Calculated properties

Q: What does LAK on r2SCAN geometries give for germanium (space group Fd-3m) substitutionally doped with tellurium to 6.8×10²⁰ atoms/cm³ (1.56 atomic percent) (periodic dopants in the neutral charge state, undoped r2SCAN lattice vectors, spin-orbit effects omitted, bottom of the conduction band taken at L) (remark: not checked against measurements; the sampled k-points may miss some valleys)?
A: The Fermi level position above the CBM (pristine host, same electron density, compensating jellium) is 0.485 eV.

Task: estimate the LAK on r2SCAN geometries result for S-doped GaAs (F-43m, 6.25% of As sites substituted, 1.4×10²¹ cm⁻³) (neutral dopants on a regular lattice, r2SCAN cell of the dopant-free crystal, SOC off) (remark: not checked against measurements).
Answer: E_F relative to the CB edge (undoped host, rigid bands, equal number of added electrons) 0.701 eV and Fermi-level DOS of the undoped crystal in the rigid-band approximation (RBA) at the same electron density n 8.1e+21 per eV per cm³

Q: What does DFT-r2SCAN give for Si3Ge (P-4m2) with As on 1.56% of the Ge sites (1.9×10²⁰ cm⁻³) (ordered alloy, periodic array of neutral dopants, at the undoped r2SCAN lattice, no spin-orbit coupling) (remark: not checked against measurements)?
A: The E_F relative to the CB edge (undoped host, rigid bands, equal number of added electrons) is 0.226 eV and the Fermi-level DOS of the undoped crystal in the rigid-band approximation (RBA) at the same electron density n is 2.1e+21 per eV per cm³.

Q: What does HSE06 on r2SCAN geometries give for Ge (Fd-3m) with P on 1.85% of the Ge sites (8.1×10²⁰ cm⁻³) (periodic array of neutral dopants, at the undoped r2SCAN lattice, no spin-orbit coupling, conduction band edge taken at L) (remark: not checked against measurements; the Fermi level is uncertain; the sampled k-points may miss some valleys)?
A: The Fermi level position above the CBM is 0.473 eV.

Task: estimate the DFT-r2SCAN result for 3C-SiC (F-43m) with Sb on 6.25% of the C sites (3.0×10²¹ cm⁻³) (periodic array of neutral dopants, at the undoped r2SCAN lattice, no spin-orbit coupling) (remark: not checked against measurements).
Answer: E_F relative to the CB edge (undoped host, rigid bands, equal number of added electrons) 0.960 eV and Fermi-level DOS of the undoped crystal in the rigid-band approximation (RBA) at the same electron density n 5.6e+21 per eV per cm³

Task: estimate the LAK on r2SCAN geometries result for I-doped β-Ga2O3 (C2/m, 2.78% of O sites substituted, 1.6×10²¹ cm⁻³) (periodic array of neutral dopants, site beside 3 Ga (1 of them tetrahedral), at the undoped r2SCAN lattice, no spin-orbit coupling) (remark: not checked against measurements; forms that distort the whole host were lower; the Fermi level is uncertain).
Answer: Fermi level position above the CBM 1.341 eV

Task: estimate the LAK on r2SCAN geometries result for InGaZnO4 (R3m) with Hf on 11.1% of the Zn sites (1.4×10²¹ cm⁻³) (crystal with Ga and Zn in separate layers, periodic array of neutral dopants, at the undoped r2SCAN lattice, no spin-orbit coupling) (remark: not checked against measurements).
Answer: E_F relative to the CB edge (undoped host, rigid bands, equal number of added electrons) 1.848 eV and Fermi-level DOS of the undoped crystal in the rigid-band approximation (RBA) at the same electron density n 3.1e+21 per eV per cm³

Q: What does HSE06 on r2SCAN geometries give for Sb-substituted 4H-SiC (P63mc, 2.78% of C atoms replaced, dopant density 1.3×10²¹ cm⁻³) (ordered array of neutral impurities on hexagonal (h) sites, 4 nearest-neighbor Si, pure host's r2SCAN lattice, local symmetry 3m, spin-orbit coupling neglected) (remark: not checked against measurements; another form is close in energy, and other methods may prefer it)?
A: The Fermi level position above the CBM (pristine host, same electron density, compensating jellium) is 0.384 eV.